bare Rh(111) slab, surface Rh atom (bonded to 9 Rh, and to O of the adsorbate; 0.1 Å above the adsorbate-free surface's top heavy atom; one of 4 alike) beside reacted RuO4 (split into O3Ru (on Rh) and O (on Rh)), areal coverage of 1.01 per square nanometer by r²SCAN on r²SCAN+rVV10 geometries (remark: other products may be lower) => Bader charge of Rh (ground state) 0.20 e, Bader charge of Rh (with the core hole, counting its charge) 0.06 e, range of the initial-state Rh 3d5/2 shifts over the like atoms (highest less lowest) 0.23 eV